DFT results

formula; space group; case; functional; remark; result
diamond (carbon); -; defect pair of substitutional Be and substitutional Mg, charge -1, spin 1/2, about Cs symmetry, nucleus: C with 4 C at 1.53 to 1.55 Å, 2.37 Å from the atom with the most spin; DD-PBE0 on HSE06 geometries; -; "A_iso(¹³C) 24.5 MHz; ¹³C anisotropic hyperfine parameter b (A∥ = a + 2b) 4.16 MHz; local spin population from Voronoi analysis 0.031 electrons"
4H-silicon carbide; -; defect pair of substitutional Ga on the Si site and substitutional Sc on the Si site, 4H polytype, charge -1, spin 1/2, on the hexagonal site of Si and the quasi-cubic site of Si, about Cs symmetry, nucleus: C with 4 Si at 1.87 to 1.90 Å, 2.82 Å from the atom with the most spin, mean of 2 alike; PBEsol on HSE06 geometries; -; "A_iso(¹³C) 8.09 MHz; ¹³C anisotropic hyperfine parameter b (A∥ = a + 2b) 5.85 MHz; local spin population from Voronoi analysis 0.053 electrons"
monoclinic HfO2; P21/c; C on O's site next to W on Hf's site, charge +1, spin 1/2, on the O site with 4 Hf at a mean 2.20 Å, about C1 symmetry, nucleus: C with 1 W at 1.91 Å and 3 Hf at 2.33 to 2.44 Å, part of the defect and with the most spin; DD-PBE0 on HSE06 geometries; this charge is never the stable one; "A_iso(¹³C) 36.5 MHz; ¹³C anisotropic hyperfine parameter b (A∥ = a + 2b) 55.5 MHz; local spin population from Voronoi analysis 0.678 electrons"
alpha-aluminum oxide; R-3c; defect pair of substitutional C on the O site and substitutional Hf on the Al site, charge 0, spin 1/2, about C1 symmetry, nucleus: C with 3 Al at 1.91 to 2.01 Å and 1 Hf at 2.05 Å, part of the defect and with the most spin; r²SCAN on HSE06 geometries; in a test radical the isotropic part was over 25% off the all-electron value; "A_iso(¹³C) 103 MHz; ¹³C anisotropic hyperfine parameter b (A∥ = a + 2b) 66.0 MHz"
monoclinic zirconium dioxide; -; defect pair of substitutional C on the O site and substitutional Si on the Zr site, charge +1, spin 1/2, on the O site with 4 Zr at a mean 2.21 Å, about C1 symmetry, nucleus: C with 1 O at 1.43 Å, 1 Si at 1.86 Å and 2 Zr at 2.38 to 2.79 Å, part of the defect and with the most spin; DD-PBE0 on HSE06 geometries; this charge is never the stable one; "A_iso(¹³C) 96.9 MHz; ¹³C anisotropic hyperfine parameter b (A∥ = a + 2b) 67.2 MHz; local spin population from Voronoi analysis 0.720 electrons"
aluminum nitride; -; defect pair of substitutional B on the Al site and substitutional C on the N site, charge 0, spin 1/2, about C1 symmetry, nucleus: C with 1 B at 1.65 Å and 3 Al at 2.00 to 2.10 Å, part of the defect and with the most spin; HSE06; -; "A_iso(¹³C) 33.7 MHz; ¹³C anisotropic hyperfine parameter b (A∥ = a + 2b) 55.7 MHz; local spin population from Voronoi analysis 0.621 electrons; spin-up minus spin-down s occupation in the atom's PAW sphere 0.016 electrons; p contribution to the site's PAW-sphere spin magnetisation 0.312 electrons"